Calculated properties

* Si4O5N2 on (001)-oriented Si, Si dangling bond (backed by three Si, a centre of the Pb family) near the interface, 0.9 Å into the Si from interface 1, total charge 0, reaction: Si• + HF → Si-F + H: HSE (remark: one path at one site in one model; an end point may not be fully relaxed; not checked against measurements) reaction energy ΔE_r with non-interacting reactants and non-interacting products 0.83 eV
* O-site Cl in amorphous Ga-Zn mixed oxide ([Ga]:[Zn] = 2:1), averaged over sites: r²SCAN + transition-state theory (remark: a learned potential made the glass; not checked against measurements; a lower hop is often missed; one hop doesn't show how mobile it is) log₁₀ of the minimum-barrier Cl site-to-site hop rate (per s), charge +1, at 100 °C -9.2, log₁₀ of the minimum-barrier Cl site-to-site hop rate (per s), charge +1, at 250 °C -2.8, log₁₀ of the minimum-barrier Cl site-to-site hop rate (per s), charge +1, at 400 °C 0.8
* alpha-Al2O3 (space group R-3c), hafnium-zirconium pair (HfAl–ZrAl), charge -2, atom: Hf with 6 O at 2.08 to 2.24 Å and 1 Zr at 2.52 Å, part of the defect: r²SCAN ground-state Bader charge of Hf 1.48 e
* HF-mediated aqueous Si-O bond scission in Si(CH2Cl)(CH3)2-OSiH3, modelling a silylated oxide or a low-k film, 1 M etchant, 3 more waters treated explicitly, associative channel: ωB97M-V/SMD//B3LYP-D4 (remark: this method missed its lab check) complexation free energy at 25 °C (reactant complex minus separated reactants) 31.3 kJ mol⁻¹, ΔG_IM relative to the sum of the isolated reactants (adduct intermediate, T = 25 °C) 99.8 kJ mol⁻¹, G_rel of the product complex (25 °C, reference: infinitely separated reactants) 21.3 kJ mol⁻¹
* diffusion of subsurface N toward the Mo(100) surface, 1.3 N/nm², subsurface (≤ 2.15 Å deep) → surface, most stable site of each: r²SCAN+rVV10 on rescaled rev-vdW-DF2 geometries (remark: the same calculation in rev-vdW-DF2 missed its lab check; run without spin, though it may be magnetic) overall energy barrier without zero-point correction 2.04 eV
* neutral Si–O bond hydrolysis in SiF3–OSi(OH)3 (SiO2 cluster model) in water, extra explicit H2O: 2, medium: pure water, mechanism: associative: DLPNO-CCSD(T)/CBS//B3LYP-D4 plus ωB97M-V/SMD solvation (remark: this method missed its lab check) complexation free energy at 25 °C (reactant complex minus separated reactants) 14.9 kJ mol⁻¹, G(TS1) − G(separated reactants) for Si–O formation at 25 °C 29.6 kJ mol⁻¹, ΔG for forming the first intermediate, an adduct, from the separate reactants at 25 °C 12.9 kJ mol⁻¹, relative free energy of the second transition structure (H transfer) at 25 °C, with the sum of the isolated reactants set to zero 25.5 kJ mol⁻¹, relative Gibbs energy of the adduct INT2 (25 °C, separated reactants as zero) 25.9 kJ mol⁻¹, free energy of the H-transfer transition state TS3 relative to the isolated reactants at 25 °C 42.2 kJ mol⁻¹
* reaction Al(N(CH3)2)2(iPr-amd)* → Al(N(CH3)2)(iPr-amd)* + N(CH3)2* on Al-terminated NiAl(100), iPr-amd: N,N'-diisopropylacetamidinate: optB88-vdW//rev-vdW-DF2 (remark: this method puts whole depositions too far uphill) Δ_rE for separately adsorbed species -0.58 eV
* rhombohedral LaAlO3 (space group R-3c), vacancy-hydrogen pair (V_{Al}–H_{i}), charge -2, C1 symmetry, atom: the defect's H, with 1 O and 4 La as neighbours: r²SCAN (remark: the structure changed as it relaxed) Einstein frequency along the stiffest axis (all other atoms fixed) 3385 cm-1, middle principal Einstein frequency of the atom with the rest of the lattice held fixed 694 cm-1, lowest principal Einstein frequency of the atom with the rest of the lattice held fixed 674 cm-1
* α-quartz GeO2, phosphorus-vacancy pair (PGe–VO), charge -1, atom: P with 4 O at 1.48 to 1.59 Å, part of the defect: r²SCAN (remark: the vacancy's electrons may be shared out unevenly) ground-state Bader charge of P 3.75 e
* sixfold-coordinated site on ScF3(100), ligand transfer F* + SiCl2(CH3)2 → Cl* + SiFCl(CH3)2, which hands Cl to a top Sc atom (originally bonded to 6 F), cell area 1.62 nm²: rev-vdW-DF2//r²SCAN+rVV10 (remark: not checked against measurements; other bonds change too) reaction energy from the most strongly bound state found to the separated products 1.08 eV
* reconstructed amorphous SiO2 with free OH, plus 5.5 HF per nm², recoil ejection of SiF2(OH) from the surface, T = 0 K, supercell area 1.45 nm², outward normal recoil of the whole SiF2(OH) species, with its Si atom 1.40 Å deeper than the topmost atom and 1 Si–O bond to the surface: r²SCAN (remark: not checked against measurements; a learned potential made the glass) single-point removal energy of neutral SiF2(OH) with no geometry optimization 7.50 eV
* monoclinic InGaZnO4 (space group P2/m), rhenium substitutional on gallium (ReGa), Ga and Zn ordered in rows, charge +2, spin 1, about Cs symmetry, nucleus: O with 1 Re at 1.96 Å and 3 In at 2.25 to 2.31 Å, 1.96 Å from the atom with the most spin: DD-PBE0 on HSE06 geometries isotropic ¹⁷O hyperfine constant A_iso -2.28 MHz, ¹⁷O dipolar hyperfine coupling T (A∥ = a_iso + 2T) 4.83 MHz, C_Q(¹⁷O) -2.49 MHz, atomic spin population (Voronoi partitioning) 0.117 electrons